First-principles data

1. Ca(ClO$_2$)$_2$ (#68): r2SCAN+rVV10 rms displacement along one axis at 0 K (Ca) 0.050 Å, rms displacement along one axis at 0 K (Cl) 0.052 Å, rms displacement along one axis at 0 K (O) 0.066 Å
2. ZrOS (P213), at 600 K: DFT (r2SCAN) frequency below which heat is carried (50%) 80 cm-1, frequency below which heat is carried (90%) 204 cm-1